With PBEsol, we obtain for tetragonal (P42/nmc) ZrO2 with Ca on 6.25% of the cation sites and W on 6.25% of the cation sites (stress-free, one quasi-random Zr28Ca2W2O64 cell) (remark: not checked against measurements) a shortest edge of the pseudocubic cell of 5.083 Å, a middle edge of the pseudocubic cell of 5.094 Å and a longest edge of the pseudocubic cell of 5.212 Å. Calculations on a loss peak (mostly the antisymmetric N-H stretch of weakly hydrogen-bonded NH2 bonded to Si) in the infrared difference spectrum (after less before, reacting groups only, field normal to the surface, 20 cm-1 line width) of the step N-H* + SiMe3Cl → N-SiMe2Cl* + CH4 on β-Si$_3$N$_4$(0001) surface terminated with 6.0 NH$_2$ and 6.0 NH per nm² (1.5 nm² cell) with r2SCAN+rVV10 (remark: such values missed their lab check in r2SCAN+rVV10; the product may have lower forms) yield a harmonic wavenumber of 3604 cm-1. With r2SCAN, we obtain for an O atom (bonded to 4 In; 3.98 Å from the defect) at an O vacancy (charge +2; the missing O was bonded to 1 In and 2 Zn; nearest metals In at 2.4 Å, Zn at 2.4 Å, Zn at 2.7 Å, In at 3.6 Å and In at 3.7 Å) in amorphous In-Zn oxide (In:Zn = 5:1) (remark: not checked against measurements; a learned potential made the glass; without the cell's charged background, about 0.2 eV higher per unit of positive charge; with the core hole its sign may differ) an initial-state O 1s binding-energy shift (relative to its element's mean in the defect-free film) of 0.05 eV and an initial-state O 1s binding-energy shift (relative to the same atom without the defect) of 0.10 eV. With optB88-vdW//rev-vdW-DF2, we obtain for the reaction MoO2(acac)2* → MoO2(CH3C(O)CHC(CH2)O)(acac)* + H* on Mo(321) (acac: acetylacetonate) (remark: this method puts whole depositions too far uphill) a reaction energy (each species adsorbed separately) of -1.72 eV. Calculations on a Hf$_\text{i}$ center in monoclinic HfO$_2$ (charge +2, atom: Hf with 7 O at 2.05 to 2.26 Å, 4.2 Å from the defect) with r2SCAN yield a Bader charge of Hf (ground state) of 2.66 e and a change in the Bader charge of Hf (from the perfect crystal) of 0.01 e. With RPBE on rescaled r2SCAN geometries, we obtain for a neutral V$_\text{Mo}$ center in Mo$_3$Si in Pm-3n, No. 223 (removed Mo referred to the pure element) (remark: not checked against measurements) a formation energy of 2.07 eV. Calculations on the etch step (*Ge)2SiCl2 + HCl(g) → (*Ge)SiCl3 + *GeH (HCl breaking the Si-Ge back bond; once the site has reacted with 1 Cl2) on Si0.5Ge0.5(100)-(2×1), with one Cl on each dimer atom (at the Si that starts bonded to Cl at 2.03, Cl at 2.09, Ge at 2.37 and Ge at 2.43 Å, whose 2.37 Å bond breaks, 1.22 nm² cell) with transition-state theory on HSE06-D3(BJ)//r2SCAN+rVV10 with a ωB97M-V cluster correction (remark: r2SCAN+rVV10 missed its lab check on barriers; a lower path may exist; includes the strain of a crowded layer; one random arrangement of the alloy; other bonds change too) yield a log10 of the rate of crossing the barrier in s⁻¹ (from the gas at 1 Torr, per free site, 25 °C) of -28.3, a log10 of the rate of crossing the barrier in s⁻¹ (from the gas at 1 Torr, per free site, 250 °C) of -15.2, a log10 of the rate of crossing the barrier in s⁻¹ (from the gas at 1 Torr, per free site, 600 °C) of -8.1, a log10 of the rate constant of crossing the barrier in s⁻¹ (from the adsorbed state, 25 °C) of -21.8 and a log10 of the rate constant of crossing the barrier in s⁻¹ (from the adsorbed state, 250 °C) of -7.8. Calculations on the reaction hfac* + HI* → Hhfac* + I* on Ir(111) (Hhfac: hexafluoroacetylacetone (enol), hfac: hexafluoroacetylacetonate) with RPBE//rev-vdW-DF2 (remark: the top lies below the separated reactants or products) yield an activation barrier from the separately adsorbed reactants of -0.09 eV. With rev-vdW-DF2, we obtain for CH3N(CH)CHCH(O)N(CH3)CH3 adsorbed on Co(0001) a net Bader charge on the adsorbate of -1.05 e, a work function change on adsorption (one adsorbate per 0.85 nm²) of -1.54 eV and a highest harmonic wavenumber of the adsorbate of 3046 cm-1. Calculations on gas-phase negative ion formation via e⁻ + YI$_2$(OH) → YI(OH)⁻ + I with CCSD(T)//ωB97X-D3(BJ) (remark: not checked against measurements) yield a thermochemical threshold energy at 0 K of 2.52 eV. Calculations on TaBe2 in Fd-3m (r2SCAN structure) with LAK + Boltzmann transport with a constant mean free path (remark: not checked against measurements) yield a transverse orbital magnetoresistance Δρ/ρ (averaged over three axes, with field times mean free path at 100 T nm) of 0.83 %, a transverse orbital magnetoresistance Δρ/ρ (averaged over three axes, with field times mean free path at 1000 T nm) of 34 %, a longitudinal orbital magnetoresistance Δρ/ρ (averaged over three axes, with field times mean free path at 100 T nm) of 0.40 % and a longitudinal orbital magnetoresistance Δρ/ρ (averaged over three axes, with field times mean free path at 1000 T nm) of 9.8 %. Calculations on aq. HO$_2$⁻ oxidation of Ge(SiH$_3$)(OH)$_2$-SiH$_3$ (Ge-Si bond, cluster model for SiGe) (3 further explicit waters, etchant at 1 mol/L, multistep oxidation) with r2SCAN-D4/SMD//B3LYP-D4 (remark: this method missed its lab check; the change with temperature is unreliable; another path, with a much lower barrier, may be taken instead; ωB97M-V's barriers for Ge and SiGe are far above those from measured etch rates) yield a log10 of the Eyring rate per bond in s⁻¹ (80 °C, 1 mol/L of etchant) of 8.3. With r2SCAN on r2SCAN+rVV10 geometries, we obtain for a Mo atom (in ClMoO2; bonded to 2 O and Cl, and to Si of the surface) of the adsorbed product of the step Si-H* + MoO2Cl2 → Si-MoO2Cl* + HCl on (2×1)-reconstructed Si(100) surface with each dimer atom capped by one H (coverage 0.85 per nm²) (remark: the product may have lower forms) a Bader charge of Mo (ground state) of 2.00 e. Calculations on acetic acid adsorbed on bare Cu(100) (coverage 0.99 per nm², intact) with r2SCAN+rVV10 yield a net Bader charge on the adsorbate of -0.04 e and a work function change on adsorption of -0.94 eV. With ωB97X-D3(BJ), we obtain for gaseous IrS3⁻ (triplet, anion of: iridium trisulfide) a harmonic wavenumber (mode 1 of 6 in ascending order) of 117 cm-1, a harmonic wavenumber (mode 2 of 6 in ascending order) of 159 cm-1, a harmonic wavenumber (mode 3 of 6 in ascending order) of 160 cm-1, a harmonic wavenumber (mode 4 of 6 in ascending order) of 517 cm-1, a harmonic wavenumber (mode 5 of 6 in ascending order) of 517 cm-1 and a harmonic wavenumber (mode 6 of 6 in ascending order) of 529 cm-1. With ωB97M-V//ωB97X-D3(BJ), we obtain for the gas-phase ion-pair formation e⁻ + ZrCl3(OAc) → ZrCl3⁺ + OAc⁻ + e⁻ (remark: not checked against measurements) a thermochemical threshold energy at 0 K of 10.02 eV. With harmonic transition-state theory on RPBE//rev-vdW-DF2, we obtain for the reaction SiF2I2* → SiF2I* + I* on Ni/Si-terminated NiSi(111) a log10 of the backward rate constant in s⁻¹ (300 °C, per site at unit coverages) of -3.0 and a log10 of the reaction probability per collision from the gas (300 °C) of -9.6. With CCSD(T)//ωB97X-D3(BJ), we obtain for the gas-phase dissociative ionization e⁻ + c-C4H2F4 → C4H2F3⁺ (SMILES F[C]1C=CC1(F)F) + F + 2 e⁻ (parent molecule: 3,3,4,4-tetrafluorocyclobutene) a thermochemical threshold energy at 0 K of 12.84 eV. With HSE06 on r2SCAN geometries, we obtain for an H atom (neighbours Zn at 1.64 Å (which has 3 O), Ga at 1.80 Å (4 O); nearest O at 2.51 and 2.56 Å) at an O vacancy holding one H (charge 0; as H on metal; the missing O was bonded to 1 In, 1 Ga and 2 Zn; nearest metals Ga at 1.6 Å, Zn at 1.9 Å, In at 2.6 Å, Zn at 2.6 Å and Zn at 3.6 Å) in amorphous indium gallium zinc oxide with an atomic ratio of In:Ga:Zn = 1:3:2 (remark: not checked against measurements; a learned potential made the glass; it may ionize in a larger cell; this form is never the stable one in HSE06) an isotropic ¹H hyperfine coupling of 6 MHz, a principal ¹H hyperfine value (smallest in size) of 4.7 MHz, a principal ¹H hyperfine value (middle in size) of 5.3 MHz and a principal ¹H hyperfine value (largest in size) of 8.2 MHz. With HSE06 ΔSCF on r2SCAN+rVV10 geometries, we obtain for an N atom (bonded to 2 C, and to Zr of the surface) of intact adsorbed pyridine on bare (-111) surface of monoclinic ZrO$_2$ (coverage 0.75 per nm²) (remark: its lab check passed, but had no case like this) a core-level N 1s binding energy (from the vacuum level of the adsorbate-free surface, calibrated to one measured line) of 405.24 eV. With rev-vdW-DF2, we obtain for an ordered monolayer of the phosphonic acid C12H27O3P (R-PO(OH)2 → RPO3* + H2, R = dodecyl) on bare TiN(100) (remark: this kind of calculation missed its lab check) a packing density with the lowest energy per molecule (out of 3.2, 3.74 and 4.48) of 3.20 molecules/nm². Calculations on the Ge + Cs system (two neutral atoms in free space) (lowest electronic state found, relative to the separate atoms) with scalar-relativistic LDA (remark: not checked against measurements) yield an interaction energy (0.7 Å apart) of 837.3 eV, an interaction energy (0.8 Å apart) of 507.1 eV, an interaction energy (0.9 Å apart) of 312.9 eV, an interaction energy (1 Å apart) of 200.4 eV, an interaction energy (1.1 Å apart) of 133.0 eV and an interaction energy (1.2 Å apart) of 90.32 eV. Calculations on an O atom (neighbours Ga at 1.86 Å (which has 4 O), Zn at 2.01 Å (3 O), Zn at 2.04 Å (4 O), In at 2.56 Å (6 O); 2.45 Å from the defect) at an O vacancy (charge +2; the missing O was bonded to 2 Ga and 2 Zn; nearest metals Zn at 2.1 Å, Ga at 2.3 Å, Ga at 2.4 Å, Zn at 2.4 Å and Ga at 2.9 Å) in InGaZnO$_4$ in a low-density amorphous state at 5.53 g/cm³ with r2SCAN (remark: such values missed their lab check; a learned potential made the glass) yield a quadrupole coupling C_Q of ¹⁷O of 4.78 MHz and a field-gradient asymmetry η of 0.47. Calculations on the gas-phase dissociative ionization e⁻ + AlH(vinyl) → AlH + C2H3⁺ + 2 e⁻ with B2GP-PLYP-D3(BJ)//ωB97X-D3(BJ) (remark: not checked against measurements) yield a thermochemical threshold energy at 0 K of 10.95 eV.